First-principles data

Compound; Case; Method; Remark; Core-level S 2p binding-energy shift (relative to the perfect crystal) [eV]
zinc blende ZnS; V_Zn–H_i pair, charge -1, atom: S with 3 Zn at 2.26 to 2.27 Å, 2.2 Å from the defect; HSE06 ΔSCF on r2SCAN geometries; such values missed their lab check, which had only other elements; -1.19